crystal, symmetry, system, theory, result, lab value
HfS2, P42/nmc, -, HSE06@PBE, theoretical minimum direct energy gap 1.721 eV, -
In3Al3Sb3PAs2, "Cm, monoclinic", pressurized to 0.5 GPa, DFT-PBEsol, lattice parameter a 15.94 Å; b 4.247 Å; unit cell dimension c 10.18 Å; ρ 4.871 g/cm3; mean nearest-neighbour distance 2.557 Å; shortest Al–neighbor distance in the first coordination shell 2.406 Å, -
Pb4Sb2O, "I4/mmm, tetragonal", -, DFT-PBE, heat of formation -0.24 eV per atom, -
Cd2SSe, "P3m1, trigonal", "ε_[11-20] = +1.5%, uniaxial", DFT-PBEsol, lattice parameter a 4.198 Å; unit cell dimension c 13.67 Å; ρ 5.287 g/cm3; mean nearest-neighbour distance 2.559 Å; shortest S–neighbor distance in the first coordination shell 2.523 Å; maximum distance from S to its first-shell neighbors 2.552 Å, -
gallium arsenide (GaAs), -, "ε_[110] = +1%, uniaxial", PBE+D3(BJ), strain energy Es 0.761 meV per atom; uniaxial normal stress (compression negative) 1.072 GPa, -
Al3PAs2, "Imm2, orthorhombic", -, PBE0@PBE, theoretical minimum direct energy gap 2.937 eV, -
RbK2CrO3, C2/m, -, PBE+U, maximum site-projected spin moment 2.820 μ_B, -
In5Ga3N8, "P-4, tetragonal", -, PET-OMAD-S (machine-learned potential), volume per atom 13.8 Å³/atom, -
D022 hafnium trialuminide, -, -, DFT-PBE, lattice parameter a 3.948 Å; unit cell dimension c 8.903 Å; ρ 6.210 g/cm3; mean nearest-neighbour distance 2.791 Å, "a = 3.893, c = 8.925 Å (D022)"
MgCd3Zn2Te6, "P3m1, trigonal", -, DFT-PBEsol, electron effective mass 0.08 m_e, -
Ba3ZrTi2O9, "Pmm2, orthorhombic", pressurized to 8 GPa, GLLB-SC, electron effective mass 1.25 m_e, -
MoFeP, "Pnma, orthorhombic", "ε_[001] = +1.5%, uniaxial", PET-OMAD-S (machine-learned potential), volume per atom 11.9 Å³/atom, -
Hf3ZrO8, P-4m2, -, DFT-PBE, theoretical bandgap energy 4.39 eV, -
CoNiSi4, "P4/mmm, tetragonal", +2% biaxial strain parallel to (001), DFT-PBEsol, lattice parameter a 3.846 Å; unit cell dimension c 5.218 Å; ρ 4.948 g/cm3; mean nearest-neighbour distance 2.317 Å; shortest Co–neighbor distance in the first coordination shell 2.314 Å; maximum distance from Co to its first-shell neighbors 2.314 Å, -
Sn4STe7, -, sheet, DFT-PBE, average DOS within approximately ±0.2 eV of the Fermi level 0.393 states/eV per atom, -
La3Mn3Al2C2, "P-4m2, tetragonal", pressurized to 12 GPa, DFT (LDA), average DOS within approximately ±0.2 eV of the Fermi level 0.833 states/eV per atom; spin polarization ratio near the Fermi energy -18.49 %; maximum site-projected spin moment 2.546 μ_B, -